First-principles data

| Formula | Space group | System | Functional | Nearest-neighbour distance of Cr in the bulk, charge state 0 [angstrom] | q_Löwdin(Cr), bulk, defect charge 0 [e] | Local magnetic moment of Cr in the bulk host, charge state 0 (Hirshfeld partitioning) [μ_B] | Defect-induced volume change upon relaxation in the bulk, charge 0 [Å3] |
|---|---|---|---|---|---|---|---|
| AlN (aluminium nitride) | #186 | chromium on the aluminum sublattice at a threading screw dislocation with b = [0001], b = [0001], line direction [0001], lowest-energy core found, one defect every 10.0 Å along the line | r2SCAN | 1.96 | 1.32 | 2.60 | 2.9 |